Calculated properties

Ba2CoAuN2 (space group Pmmm) | MACE-MPA-0 (machine-learned potential) | E_f -0.33 eV atom⁻¹
C4NbSi2W (space group P3m1, #156) | HSE06 (remark: doubtful: it includes the strain energy of another functional's geometry) | E_f 0.13 eV atom⁻¹
Sn2Te3 (space group P1, #1) | r2SCAN | E_f -0.15 eV atom⁻¹
SSc6 (space group P-31m, #162) | LDA (remark: doubtful: it includes the strain energy of another functional's geometry) | E_f -0.52 eV atom⁻¹
Hf3In4PbTe4 (space group Pm, #6) | rVV10 | E_f 0.04 eV atom⁻¹
Co3Rh2 (space group I4/mmm, #139) | PBEsol | E_f 0.07 eV atom⁻¹
C2Hf4MoN3 (space group I4mm, #107) | SevenNet-l3i5 (machine-learned potential) | E_f -1.25 eV atom⁻¹
Ni3GeS4 (space group Pc) | r2SCAN | E_f -0.38 eV atom⁻¹
AsPdRh (space group P-62m, #189) | revTPSS (remark: doubtful: it includes the strain energy of another functional's geometry) | E_f -0.49 eV atom⁻¹
rubidium lead trichloride (RbPbCl3) (space group R-3c, #167) | HSE06 | E_f -1.59 eV atom⁻¹
AlCuSSe (space group C2/m) | PET-OMAD-S (machine-learned potential) | E_f -0.61 eV atom⁻¹
ZrTi4S10 (space group P-3m1) | r²SCAN-L (remark: doubtful: it includes the strain energy of another functional's geometry) | E_f -1.51 eV atom⁻¹
KSbF6 (space group R-3) | SevenNet-l3i5 (machine-learned potential) | E_f -2.62 eV atom⁻¹
C3Nb4V (space group P6_3/mmc, #194) | MACE-MPA-0 (machine-learned potential) | E_f -0.40 eV atom⁻¹
Hg2RbScTe4 (space group I222, #23) | rSCAN (remark: doubtful: it includes the strain energy of another functional's geometry) | E_f -0.75 eV atom⁻¹
FLiPbSe (space group P4/nmm, #129) | PBEsol | E_f -1.46 eV atom⁻¹
TiTaCr2C4 (space group R-3m) | PET-OMat-S (machine-learned potential) | E_f -0.28 eV atom⁻¹
Ge3O8Sn5 (space group P4mm, #99), P4mm atomic arrangement with 50% mixed pairs | r²SCAN+rVV10 | E_f -1.33 eV atom⁻¹
O2PTi3 (space group P-3m1, #164) | WC (remark: doubtful: it includes the strain energy of another functional's geometry) | E_f -1.92 eV atom⁻¹
CuSnBi (space group R-3m) | HSE06+D3(BJ) | E_f 0.07 eV atom⁻¹
Y2Ag2In3 (space group C2/m) | PET-OMat-S (machine-learned potential) | E_f -0.35 eV atom⁻¹
As4BeCuSn2 (space group I-4, #82) | PET-MAD-S 1.6 (machine-learned potential) | E_f -0.12 eV atom⁻¹
AgSn (space group P6_3/mmc, #194) | PET-MAD-S 1.6 (machine-learned potential) | E_f 0.11 eV atom⁻¹
C6H18F2N2Pd (space group C2/m) | rVV10 | E_f -0.40 eV atom⁻¹
Ag9NiTa2 (space group P4/mmm, #123) | SevenNet-0 (machine-learned potential) (remark: doubtful: it relaxed to a cell whose proportions differ from the given one's by over 8%) | E_f 0.35 eV atom⁻¹
HgPbSe2 (space group P3m1, #156) | r²SCAN-L | E_f -0.39 eV atom⁻¹
InB3NP3 (space group Pm) | revTPSS (remark: doubtful: it includes the strain energy of another functional's geometry) | E_f 0.03 eV atom⁻¹
TlPbBr3 (space group Pm-3m) | LAK (remark: doubtful: it includes the strain energy of another functional's geometry) | E_f -1.16 eV atom⁻¹
In5NAs4 (space group I4/mmm) | LAK (remark: doubtful: it includes the strain energy of another functional's geometry) | E_f 0.09 eV atom⁻¹
Ni4W (space group I4/m, #87) | HSE06 | E_f 0.06 eV atom⁻¹
NbRu2Ti3 (space group P4/mmm, #123) | LDA | E_f -0.51 eV atom⁻¹
MgGeBi2 (space group P4/mmm) | PET-OMat-S (machine-learned potential) | E_f 0.13 eV atom⁻¹